DFT results

According to PET-OMat-S (machine-learned potential), BaPtPb3 (I4mm) has a formation energy from the elements of -0.46 eV/atom.
At the GFN1-xTB (tight binding) level, Pb5Sn2Te7 (Immm) (ordered, space group Immm, 29% unlike pairs) shows a relative energy taking the Immm atomic ordering with 48% unlike-species pairs as zero of 15.69 meV per atom.